Ti4GeSi7 [No. 5] (uniaxial [001] strain of +1.5%) was studied in PET-OMAD-S (machine-learned potential), where its volume equals 14.1 Å^3/atom.
Ga4P3As [Amm2] was studied in DFT-LDA, where its volume equals 20.2 Å^3/atom.